- tetragonal MgScAg<sub>2</sub> [P4/mmm]: PET-OMat-S (machine-learned potential) atomic volume 19.6 Å³/atom
- hexagonal FePdS<sub>2</sub> [P-6m2], uniaxially strained by -2% along [0001]: PBEsol atomic volume 14.6 Å³/atom
- orthorhombic Ga<sub>4</sub>Al<sub>3</sub>P<sub>2</sub>As<sub>5</sub> [Imm2], at 4 GPa: HSE06 theoretical E<sub>g</sub> 2.01 eV
- orthorhombic Fe<sub>5</sub>CoGa<sub>2</sub> [Pbam], uniaxially strained by -1.5% along [100]: GAM D(E) averaged from about 0.4 eV below to about 0.4 eV above E<sub>F</sub> 0.671 states/eV per atom, degree of spin polarisation around E<sub>F</sub> -53.54 %, maximum local spin moment 2.633 μ_B
- hexagonal LaFCl<sub>2</sub> [P6<sub>3</sub>/mmc]: r2SCAN+D3(BJ) atomic volume 23.9 Å³/atom
- trigonal CrW<sub>3</sub>C<sub>2</sub>N<sub>2</sub> [P3m1]: r2SCAN ΔE<sub>f</sub> -0.19 eV per atom
- infinite-layer LaNiO<sub>2</sub>, uniaxially strained by +1.6% along [001]: LDA D(E) averaged from about 0.2 eV below to about 0.2 eV above E<sub>F</sub> 0.326 states/eV per atom, ⟨v<sub>F</sub>⟩ 4.721 10⁵ m/s, degree of spin polarisation around E<sub>F</sub> -9.35 %, maximum local spin moment 0.116 μ_B
- rhombohedral Na<sub>8</sub>SF<sub>6</sub> [R-3]: PET-MAD-S 1.6+D3(BJ) (machine-learned potential) second-order elastic constant C<sub>11</sub> 60.09 GPa, second-order elastic constant C<sub>12</sub> 38.78 GPa, second-order elastic constant C<sub>13</sub> 20.25 GPa, second-order elastic constant C<sub>33</sub> 47.05 GPa, second-order elastic constant C<sub>44</sub> 7.02 GPa
- NbMo3Se7Te [P3m1]: HSE06+D3(BJ) D(E) averaged from about 0.4 eV below to about 0.4 eV above E<sub>F</sub> 0.191 states/eV per atom
- monoclinic Ni<sub>3</sub>AuSn<sub>3</sub> [Cm]: LDA D(E) averaged from about 0.2 eV below to about 0.2 eV above E<sub>F</sub> 0.483 states/eV per atom
- rhombohedral Zr<sub>4</sub>InGaC<sub>2</sub> [R-3m]: HSE06 ΔE<sub>f</sub> -0.85 eV per atom
- β-platinum dioxide [Pnnm]: WC theoretical direct band gap 0.906 eV